formula; space group; system; theory; remark; result
clean NiSi(010) surface (indexed in Pnma with b as the shortest axis); -; "C atom (in CH3; bonded to 3 H, and to Si of the surface; 1.5 Å above the adsorbate-free surface's top heavy atom) of reacted GaMe3 (split into CH3Ga (on Ni and Si) and 2 × CH3 (on Si)), coverage 0.89 per nm²"; r2SCAN ΔSCF on r2SCAN+rVV10 geometries; "its lab check passed, but had no case like this; the thin slab distorts; the surface is metastable, as it has a lower form; other products may be lower"; C 1s binding energy (referenced to the Fermi level, calibrated to one measured line) 283.71 eV
non-crystalline InGaZnO4 formed by cooling at 270 kelvin per picosecond; -; "16 O atoms (those within 4 Å of the defect) at an O vacancy holding two H (charge 0; as two H on metals; the missing O was bonded to 2 In and 1 Ga; nearest metals Ga at 1.8 Å, In at 2.3 Å, Zn at 2.8 Å, In at 2.9 Å and Zn at 3.5 Å)"; DFT (r2SCAN); "not checked against measurements; a learned potential made the glass; includes a lasting rearrangement of the glass"; mean initial-state O 1s core-level shift (CLS) in binding energy vs. the same atoms without the defect -0.14 eV
Ni at the symmetric Σ5 (310)[001] tilt GB in Mo (bcc); -; substituting for Mo, 3.19 solute atoms per nm²; LAK + Landauer transport; "the same calculation in r2SCAN missed its lab check on pure metals' clean boundaries; the solute changed the boundary's structure"; "excess specific resistance relative to the clean boundary 0.182 fΩ m²; area-normalized resistance 0.885 fΩ m²; mean electron reflectance 51.2 %; specific Landauer conductance (per unit area) 0.5782 ×10¹⁵ S/m²"
freestanding Hf0.5Zr0.5O2 membrane with (101) faces and 6 cation layers, derived from the tetragonal P42/nmc polymorph; -; indexed on a 3.6 × 3.6 × 5.2 Å cell, Hf and Zr in alternate planes, bare, doped with 1 Ge for Hf per 45 Å² cell, dopants in the second cation layer; LDA on r2SCAN+rVV10 geometries; the same calculation in r2SCAN+rVV10 missed its lab check; segregation energy from the film's middle (negative if favorable) 0.069 eV per Ge
bare Cu(111); -; "reaction HfCp(NMe2)3 → Hf(C5H5)(NMe2)2* + NMe2* (HfCp(NMe2)3 = (cyclopentadienyl)tris(dimethylamido)hafnium) at a full inhibitor layer of 3-hexyne (bound by hexyne → C6H9* + ½ H2; 2.7 per nm²), less one molecule per cell,, 1.48 nm² cell"; r2SCAN+rVV10; "not checked against measurements; an unconfirmed saddle; the inhibitors move aside, over an unknown barrier"; "ΔE‡ relative to the separated reactants 0.76 eV; activation barrier relative to the adsorbed state 1.76 eV; TS energy on the inhibited surface relative to that on the uninhibited surface, each at its best site 1.53 eV"
H-covered Si0.75Ge0.25(001)-2×1, strained to the lattice of Si (−1.0%); -; reaction SiCl2(g) + H* → SiHCl2* (insertion in a surface bond) at a surface Si atom, 2.36 nm² cell; transition-state theory on rev-vdW-DF2//r2SCAN+rVV10; "not checked against measurements; one random arrangement of the alloy"; "log10 k (s⁻¹) for barrier crossing from the adsorbed state, 800 °C 9.2; log10 k (s⁻¹) for barrier crossing from the adsorbed state, 1000 °C 9.7"
TiSi2; Fddd; Hf impurity, rich limits set by the pure elements or spontaneous vacancies, ignoring other compounds; RPBE on r2SCAN geometries; "the same calculation in r2SCAN missed its lab check; this route is in doubt"; "activation energy for Ti-vacancy-mediated diffusion at equilibrium under Ti-rich conditions, referenced to the most stable site 7.46 eV; activation energy for Ti-vacancy-mediated diffusion at equilibrium under Si-rich conditions, referenced to the most stable site 5.91 eV"
Ruddlesden-Popper Sr3Hf2O7; -; (001) film at -2% biaxial strain, space group C2/c; r2SCAN+rVV10; not checked against measurements; "mean Sr–X distance (X = bonded atom) 2.652 Å; min. Sr bond length 2.459 Å; Sr effective coordination number 7.3; maximum displacement of strontium atoms from their ideal sites 0.13 Å; mean Hf–X distance (X = bonded atom) 2.063 Å; min. Hf bond length 2.044 Å"
CoSi2; Fm-3m; free-standing 0.75 nm thick (110) film, 4 atomic layers, with 5 Cl atoms/nm² adsorbed in an ordered layer on the top face; RPBE on rescaled r2SCAN geometries; not checked against measurements; [E(slab + n Cl) − E(slab) − (n/2) E(Cl2)]/n without ZPE -1.53 eV
H-Si(111) surface with each top Si atom singly terminated; -; etch step (*Si)3Si• + ClF3(g) → (*Si)3SiF + ClF2(g) (the dangling bond taking F from ClF3), 1.15 nm² cell; r2SCAN+rVV10; "not checked against measurements; includes a rearrangement after desorption; other bonds change too"; desorption energy of the gas-phase product -0.48 eV
bare Ru(0001) vs. methylated amorphous SiO2 standing in for SiOCH, σ(Si-CH3) = 2.8 nm⁻², σ(OH) = 1.4 nm⁻²; -; "initial uptake of bis(ethylcyclopentadienyl)ruthenium after the inhibitor bis(dimethylamino)dimethylsilane (100 Pa; a layer with a one-molecule gap in each cell wherever it stays, which leaves SiOCH with none), precursor at 10 Pa"; transition-state theory on r2SCAN+rVV10 (no better than guessing on published processes); "this method missed its lab check on sticking probabilities; first steps on ideal surfaces, not a film's selectivity; one patch of a glass that a learned potential made; the limits are for a further step that takes 1 s or no time; the slab may have a lower form; this approach missed its lab check on selectivity; uptake on Ru(0001) may be too high; uptake on SiOCH may be too high"; "lower estimate of log10 of the relative uptake rate, Ru(0001) vs. SiOCH, at T = 150 °C 18.8; upper bound on log10 of the uptake-rate ratio, Ru(0001) to SiOCH, at 150 °C 22.8"
SiN:H (amorphous, H content 20 at.%, model Si44N62H26); -; one N2 molecule, at one cell's bottleneck, in a ring of 9 Si and 9 N atoms, centred 1.68 Å from the nearest atom of the undisturbed glass, closest contact N to H 2.06 Å; rev-vdW-DF2 on r2SCAN+rVV10 geometries; "not checked against measurements; the glass is a bond-switching model; for the intact gas, which may also react with the glass"; "E_a for permeation (highest transition state on the easiest route through the glass vs. the free gas) 1.36 eV; diffusion energy barrier ΔE_diff (top of the easiest pathway through the glass, with the lowest-energy site as zero) 1.74 eV"
gas-phase reaction Sc(C5Me5)3 → Sc(C5Me5)2 + C5Me5; -; -; a collision-limit estimate on r2SCAN-D4//PBE0-D3(BJ); not checked against measurements; log10 of the upper-bound first-order rate constant (s⁻¹) in the high-pressure limit at 200 °C 11.1
Ir; Fm-3m; in compression along [100], other stresses relaxed; RPBE; "not checked against measurements; in r2SCAN an instability sets in before the peak"; "ideal compressive strength (first maximum of the true stress) 50.9 GPa; compressive engineering strain at peak stress 14 %"
NO* dissociation to N* and O* on the Ru(0001) surface; -; -; r2SCAN+rVV10//rev-vdW-DF2; the same calculation in rev-vdW-DF2 missed its lab check; energy barrier for the surface reaction from the adsorbed initial state 0.88 eV
gas-phase ion-pair formation e⁻ + ZnCl(hmds) → Zn(hmds)⁺ + Cl⁻ + e⁻; -; hmds: bis(trimethylsilyl)amido; r2SCAN-D4//ωB97X-D3(BJ); not checked against measurements; thermodynamic energy threshold E_thr at 0 K 8.32 eV
freestanding corundum-type Al2O3 (α phase, R-3c) nanosheet with (0001) faces and a thickness of 8 cation layers; -; indexed on a 4.8 × 4.8 × 13.0 Å cell, bare; r2SCAN+rVV10; not checked against measurements; "mean interplanar spacing of cation planes 1 and 2 over both film surfaces, indexed from each surface inwards 1.717 Å; mean interplanar spacing of cation planes 2 and 3 over both film surfaces, indexed from each surface inwards 2.230 Å; mean interplanar spacing of cation planes 3 and 4 over both film surfaces, indexed from each surface inwards 2.175 Å; mean interplanar spacing of cation planes 4 and 5 over both film surfaces, indexed from each surface inwards 2.152 Å"
amorphous hydrogenated silicon carbonitride (a-SiCN:H) containing 39 at.% hydrogen (Si36N22C28H54 model); -; reaction Si-CH3 + NH3 → Si-NH2 + CH4 of one molecule with one Si-CH3 bond, mean over 3 typical bonds; PBE0-D3(BJ) on r2SCAN+rVV10 geometries; "barely checked against measurements; the glass is a bond-switching model; probably about 0.2 eV too low, to judge by coupled cluster on molecules; at some sites it includes the molecule's move from another atom, where it may react more easily"; E_act with respect to the molecule's most favorable state next to the bond 1.40 eV
the gas-phase dissociation C2F5 → C2F4 + F; -; parent molecule: pentafluoroethyl radical; CCSD(T)//ωB97X-D3(BJ); not checked against measurements; bond dissociation energy at 0 K 3.10 eV
vapor-phase oxidative addition (OA) step CuCl + H2O → CuH(OH)Cl; -; -; r2SCAN-D4//ωB97X-D3(BJ); "the same calculation in ωB97M-V missed its lab check on transition metals' reaction enthalpies; a species has a lower, rearranged form; a species is a high-lying triplet, not what would really form"; molar reaction enthalpy Δ_rH at T = 298 K 144.6 kJ/mol
the reaction Ni(acac)2* → Ni(CH3C(O)CC(CH3)O)(acac)* + H* on Al/Ni-terminated NiAl(110); -; acac: acetylacetonate; optB88-vdW//rev-vdW-DF2; "the same calculation in rev-vdW-DF2 missed its lab check; a much lower path may exist"; "energy barrier for the surface reaction from the adsorbed initial state 1.97 eV; saddle-point energy with respect to the gaseous reactant -0.06 eV"
Ge(111)-Cl surface; -; "reaction SiH4(g) + Cl* → H* + SiH3Cl(g) (exchange with a surface group; the two bonds swap partners) at a surface Ge atom, 1.25 nm² cell"; HSE06-D3(BJ)//r2SCAN+rVV10; not checked against measurements; "E_a from the adsorbed state 1.76 eV; ΔE_TS with reactants at infinite separation as reference 1.58 eV; ΔE‡_rev (adsorbed products) 2.11 eV; overall activation energy, largest rise from any state to a later one, with desorption included 1.76 eV"
Ga2O3; C2/m; β-gallia-type structure, axes b < c < a, β = 104°, in biaxial tension in (100), equal strains in the plane, free along its normal; DFT (r2SCAN); -; "volume strain ε_V at 0.8% in-plane biaxial strain 0.6 %; volume strain ε_V at 2% in-plane biaxial strain 1.6 %; volume strain ε_V at 4% in-plane biaxial strain 3.1 %; volume strain ε_V at 6% in-plane biaxial strain 4.6 %"
Si2ON2; Cmc2_1; boron at an interstitial site; G₀W₀@r2SCAN + r2SCAN relaxation energies; "a lower state may be missing; an unsure finite-size correction; the host's gap may be too narrow; not converged with the cell's size; not checked against measurements"; trap level E_t − E_v (+3/+2) 1.90 eV